1. Ag overlayer formed on +2%-strained Pd(100) at T = 428 K and F = 100 ML s⁻¹: PBE hop and exchange barriers with kinetic Monte Carlo fraction of atoms intermixed into the seed by exchange 0.0 %